Computed values

Crystal, Case, Theory, Remark, Result
bare Rh(111), "C atom (in C2H5N; bonded to 3 H and N) of the adsorbed product of the step NMe2* → MeN=CH2* + H* (earlier: NMe2 is adsorbed alone), coverage 1.01 per nm²", RPBE ΔSCF on r2SCAN+rVV10 geometries, not checked against measurements; the product may have lower forms, "core-level C 1s binding-energy shift (relative to C bonded to 3 H and N in gaseous HNMe2, after adding the adsorbate-free surface's work function) -1.37 eV"
4H-SiC slab with a bare (11-20) face, "C atom (in C2H5O; bonded to 3 H and C) of reacted EtOH (split into C2H5O (on Si) and H (on C)), adsorbate coverage of 0.93 per nm²", HSE06 ΔSCF on r2SCAN+rVV10 geometries, not checked against measurements; other products may be lower, ΔE_B(C 1s) vs. CH3CH2OH(g) (C atom bonded to 3 H atoms and to C) -0.90 eV
amorphous SiO2 with 4.1 OH per nm², "C atom (in a molecule with no bond to the surface; bonded to 3 H and Si; one of 2 alike) of intact adsorbed SiMe2Cl2, coverage 0.69 per nm²", PBEsol ΔSCF on r2SCAN+rVV10 geometries, "not checked against measurements; one small patch, and a learned potential made the glass; the surface is metastable, as it has a lower form", core-level C 1s binding-energy shift (relative to C bonded to 3 H and Si in gaseous SiMe2Cl2) -0.63 eV
"bare CoSi2(111), ending in a Si-Co-Si trilayer", "C atom (in CH3; bonded to 3 H, and to Si and Co of the surface) of reacted InMe3 (split into CH3In (on Co and Si), CH3 (on Co and Si) and CH3 (on Si)), coverage 0.91 per nm²", RPBE ΔSCF on r2SCAN+rVV10 geometries, not checked against measurements; other products may be lower, "chemical shift ΔE_b of the C 1s core level, vacuum-referenced by adding the adsorbate-free surface's work function, relative to C bound to 3 H and In in an isolated In(CH3)3 molecule -0.34 eV"
pristine W(110), "C atom (in CH3; bonded to 3 H, and to 3 W of the surface) of the adsorbed product of the step NMe2* → NMe* + CH3* (earlier: NMe2 is adsorbed alone), adsorbate coverage of 0.88 per nm²", RPBE ΔSCF on r2SCAN+rVV10 geometries, not checked against measurements; the product may have lower forms, "core-level C 1s binding-energy shift (relative to C bonded to 3 H and N in gaseous HNMe2, after adding the adsorbate-free surface's work function) -2.14 eV"
pristine MgO(100), "C atom (bonded to 3 H and C; one of 6 alike) of intact adsorbed SiH2(NHtBu)2, adsorbate coverage of 0.71 per nm²", r2SCAN ΔSCF on r2SCAN+rVV10 geometries, not checked against measurements, core-level C 1s binding-energy shift (relative to C bonded to 3 H and C in gaseous SiH2(NHtBu)2) -0.86 eV; initial-state part of the C 1s shift (relative to C bonded to 3 H and C in gaseous SiH2(NHtBu)2) 0.00 eV; final-state (screening) part of the C 1s shift (relative to C bonded to 3 H and C in gaseous SiH2(NHtBu)2) -0.86 eV
hydroxylated α-Al2O3(0001) surface with 15.3 bridging OH groups per nm², "C atom (in a molecule with no bond to the surface; bonded to 2 H, N and C; one of 2 alike) of intact adsorbed trimethyl(pyrrolidino)silane, adsorbate coverage of 0.73 per nm²", PBEsol ΔSCF on r2SCAN+rVV10 geometries, not checked against measurements, "core-level C 1s binding-energy shift (relative to C bonded to 2 H, N and C in gaseous SiMe3(NC4H8)) -0.92 eV"
"(OH + H)/Si(100)-(2×1) (one pair per dimer, all OH on one side of the row)", "C atom (in a molecule with no bond to the surface; bonded to 3 C) of intact adsorbed benzaldehyde, adsorbate coverage of 0.85 per nm²", HSE06 ΔSCF on r2SCAN+rVV10 geometries, "not checked against measurements; the surface is metastable, as it has a lower form; at best metastable, as a reacted form is lower; less sure, as electrons probably drifted into a level that the hole pulls down", core-level C 1s binding-energy shift (relative to C bonded to 3 C in gaseous benzaldehyde) -0.56 eV
bare Ru(0001), "C atom (bonded to H, O and 2 C; C-O 1.43 Å, C-C 1.51 to 1.52 Å; one of 3 alike) of intact adsorbed Hf(OiPr)4, coverage 0.63 per nm²", PBEsol ΔSCF on r2SCAN+rVV10 geometries, not checked against measurements, "core-level C 1s binding-energy shift (relative to C bonded to H, O and 2 C in gaseous Hf(OiPr)4, after adding the adsorbate-free surface's work function) -0.44 eV"
amorphous InGaZnO4 with a surface OH density of 6.9 nm⁻², "C atom (in C5HF6O2; bonded to O and 2 C; one of 2 alike) of reacted hexafluoroacetylacetone (enol) (split into C5HF6O2 (on Ga) and H (on O)), adsorbate coverage of 0.86 per nm²", r2SCAN ΔSCF on r2SCAN+rVV10 geometries, "not checked against measurements; one small patch, and a learned potential made the glass; the surface is metastable, as it has a lower form; other products may be lower; less sure, as electrons probably drifted into a level that the hole pulls down", "core-level C 1s binding-energy shift (relative to C bonded to O and 2 C in gaseous Hhfac, a mean over 2 such atoms) -1.80 eV; final-state (screening) part of the C 1s shift (relative to C bonded to O and 2 C in gaseous Hhfac, a mean over 2 such atoms) -1.45 eV"
pristine Co(0001), "C atom (bonded to H and 2 C; one of 2 alike) of intact adsorbed CoCp2, adsorbate coverage of 1.19 per nm²", RPBE ΔSCF on r2SCAN+rVV10 geometries, "not checked against measurements; partly dissociated, with a bond stretched by over 18%; at best metastable, as a reacted form is lower", XPS chemical shift of C 1s vs. C bonded to 4 H in CH4(g) (adsorbate-free surface work function added) -2.04 eV
AlN(0001) slab with three F adatoms per four first-layer Al atoms, "C atom (in C2H5; bonded to 2 H and C, and to Al of the surface) of reacted ZnEt2 (split into C2H5Zn (on F) and C2H5 (on Al)), adsorbate coverage of 1.00 per nm²", HSE06 ΔSCF on r2SCAN+rVV10 geometries, not checked against measurements; the slab has an unscreened polarization field; other products may be lower, "C 1s CLS relative to C bonded to 2 H, C and Zn in gas-phase DEZ -0.47 eV"
"clean (010) face of orthorhombic NiSi (Pnma, shortest axis b)", "C atom (in C2H6N; bonded to 3 H and N; one of 2 alike) of reacted Sn(NMe2)4 (split into C6H18N3Sn (on Ni and Si) and C2H6N (on Si)), adsorbate coverage of 0.44 per nm²", r2SCAN ΔSCF on r2SCAN+rVV10 geometries, "not checked against measurements; the thin slab distorts; the surface is metastable, as it has a lower form; other products may be lower", "Fermi-referenced carbon 1s binding energy plus the adsorbate-free surface's work function, minus the 1s binding energy of carbon bonded to 3 H and N in gaseous Sn(NMe2)4 -0.90 eV; C 1s core-level shift excluding final-state screening (vs. C coordinated to 3 H and one N in Sn(NMe2)4 gas, adsorbate-free substrate work function added) 1.12 eV; final-state (screening) part of the C 1s shift (relative to C bonded to 3 H and N in gaseous Sn(NMe2)4, after adding the adsorbate-free surface's work function) -2.02 eV"
"hydroxylated (-111) surface of monoclinic HfO2 (2.3 terminal OH/nm², 2.3 bridging OH/nm², 2.3 H2O/nm²)", "C atom (in C5HF6O2; bonded to O and 2 C; one of 2 alike) of reacted hexafluoroacetylacetone (enol) (split into C5HF6O2 (on Hf) and H (on O)), adsorbate coverage of 0.76 per nm²", PBEsol ΔSCF on r2SCAN+rVV10 geometries, "not checked against measurements; other products may be lower; less sure, as electrons probably drifted into a level that the hole pulls down", "core-level C 1s binding-energy shift (relative to C bonded to O and 2 C in gaseous Hhfac, a mean over 2 such atoms) -1.98 eV"
"zinc-blende ZnS(110) with one H2S per outermost Zn, two thirds intact and one third as SH + H", "C atom (in C2H6S; bonded to 2 H, C and S) of reacted EtSH (bonded to the surface, from which H2S came loose), adsorbate coverage of 0.82 per nm²", HSE06 ΔSCF on r2SCAN+rVV10 geometries, "not checked against measurements; the surface is metastable, as it has a lower form; other products may be lower", "CLS of C 1s relative to C bonded to 2 H, C and S in ethanethiol vapour -1.08 eV"
"p(2×1)-O/Mo(110) (0.5 ML, threefold hollow)", "C atom (bonded to H and 2 C; one of 5 alike) of intact adsorbed PhSH, adsorbate coverage of 0.89 per nm²", RPBE ΔSCF on r2SCAN+rVV10 geometries, not checked against measurements, "core-level C 1s binding-energy shift (relative to C bonded to H and 2 C in gaseous PhSH, a mean over 5 such atoms, after adding the adsorbate-free surface's work function) -0.88 eV"